DFT results

When rutile tin dioxide (-3% biaxial strain in the (001) plane) is calculated with DFT (PBE), the strain energy Es is 20.23 meV/atom and the average in-plane stress (tensile positive) is -8.757 GPa.